First-principles data

Calculations on BeMnS2 (space group I-42d) (external pressure of 1.5 GPa) with WC yield a mean electron effective mass of 2.49 electron masses.

Calculations on Nb3MnSi2Sn2 (space group P-6m2) with PET-OMat-S (machine-learned potential) yield a volume of 19 Å³ per atom.

With LDA, we obtain for Ta2MoCo6Al3 (space group P4/mmm) (remark: doubtful: it includes the strain energy of another functional's geometry) a formation energy of -0.4 eV per atom.

Calculations on LaIr2Ga2 (space group P4/nmm) with r2SCAN+rVV10 yield a formation energy of -0.8 eV per atom.

Calculations on 2H-VTe2 with AM05+SOC yield a net magnetic moment of 0.3 μB per atom.

Calculations on Fe3NiSi4 (space group R3) with vdW-DF2 yield a density of states within about 0.2 eV of the Fermi level of 0.365 states/eV per atom, a spin polarisation near the Fermi level of -48.77 % and a largest spin moment on one atom of 0.656 μB.

Calculations on HfPtO4 (space group I4_1md) with TM yield a volume of 12 Å³ per atom.

With GGA-PBEsol, we obtain for K3TeO3F3 (space group R3) a lowest optical phonon at the zone centre (negative if imaginary) of 69.21 cm⁻¹, a mean electronic relative permittivity of 2.456, a long-wavelength refractive index (mean over directions) of 1.567 and a birefringence (extraordinary less ordinary index) of -0.018.

With LDA, we obtain for MgAg5Al4 (space group P4/mmm) (in the unit cell of MgPd5Al4) a density of states within about 0.2 eV of the Fermi level of 0.229 states/eV per atom.

With vdW-DF-cx, we obtain for Fe3Zn (space group Immm) a calculated band gap of 0.0 eV.

Calculations on CaSn2 (space group R-3m) with HSE yield a density of states within about 0.2 eV of the Fermi level of 0.151 states/eV per atom and a mean Fermi velocity of 5.103 10⁵ m/s.

Calculations on Hf3AuN (space group Pm-3m) ((110) plane strained biaxially by +2%) with HSE yield a calculated band gap of 0.0 eV.

Calculations on SrMoS4 (space group I41/amd) (+3% biaxial strain in the (001) plane) with r²SCAN yield a volume of 31 Å³ per atom.

With PET-OMat-S (machine-learned potential), we obtain for YZr4Mn5 (space group P4/mmm) a shear modulus (Hill average) of 37.50 GPa, a Young's modulus (Hill average) of 101.8 GPa, an elastic constant C11 of 187.3 GPa, an elastic constant C12 of 75.40 GPa, an elastic constant C13 of 86.44 GPa and an elastic constant C33 of 199.9 GPa.

With r²SCAN, we obtain for Pb2Ti4O9F2 (space group C2/m) ((010) plane strained biaxially by +2%) (remark: doubtful) a hole mass (harmonic mean over directions) of 3.285 m_e.

With r²SCAN, we obtain for Sc4TiCd5 (space group P4/mmm) (+0.5% biaxial strain in the (110) plane) a density of states within about 0.2 eV of the Fermi level of 0.783 states/eV per atom, a spin polarisation near the Fermi level of 2.66 % and a largest spin moment on one atom of 1.150 μB.

Calculations on NbAg2 (space group Immm) with HISS (remark: doubtful) yield a mean Fermi velocity of 5.511 10⁵ m/s.

Calculations on Hf4CrN4 (space group I4/m) (in the unit cell of Hf4TiN4) with HSE yield a largest spin moment on one atom of 2.777 μB.

With HSE, we obtain for MgZnC (space group P42/mmc) a median energy of the optical transitions of 5.062 eV and an energy relative to the F-43m order of 67.52 meV/atom.

With DSH, we obtain for C17H15NO4 (space group P1) a calculated smallest direct gap of 5.106 eV.

With HSE, we obtain for Hf3Ga2 (space group P4/mbm) a calculated band gap of 0.0 eV.

With HSE, we obtain for HgGaSe2 (space group I4/mcm) (external pressure of 4 GPa) a density of states within about 0.2 eV of the Fermi level of 0.337 states/eV per atom.

With r²SCAN, we obtain for Au2AgIn (space group I4/mmm) (in the unit cell of Au2CuIn) a mean distance to the nearest neighbour of 2.842 Å and a mean distance from the Ag site to its 12 nearest neighbours of 2.891 Å.

Calculations on Si2CSn (space group Pmm2) with SCAN (remark: doubtful: it includes the strain energy of another functional's geometry) yield a formation energy of 0.9 eV per atom.